DFT results

formula & symmetry & case & functional & remark & result \\
\hline
HfZrH4 & C2/m & F substituting for H (6-fold site), 6.25% F & revPBE & - & density of states within about 0.4 eV of the Fermi energy 0.300 states/eV per atom \\
tetragonal CuO & P4_2/mmc, #131 & (101)-oriented surface, 5.1 Å film & PW91 & doubtful: it includes the strain energy of another functional's geometry & surface energy γ 0.51 J/m² \\